Calculated properties

| Compound | Case | Functional | Remark | Adsorption energy before reaction (negative if bound) [eV] |
|---|---|---|---|---|
| α-cristobalite SiO2(101) with a single-silanol density of 4.9 nm⁻² | reaction O-H* + ScCp3 → O-Sc(C5H5)2* + CpH (first ligand exchange), simulation cell of area 1.63 nm² | HSE06-D3(BJ)//r2SCAN+rVV10 with a ωB97M-V cluster correction | not checked against measurements; a ligand has slipped in that state | -1.28 |